Ga1 Ho1 (space group Cmcm), gap: HSE06, wavelength: 210, period: 100, width: 30, height: 150 | Meep, on r2SCAN | WGP extinction ratio at λ = 210 nm: 24.1 dB | transmittance of the wire-grid polarizer at 210 nm: 38 %